Computed values

- PH* → H* + P* on Ru(0001): optB88-vdW//rev-vdW-DF2 (remark: the same calculation in rev-vdW-DF2 missed its lab check) activation energy from the adsorbed reactant 0.14 eV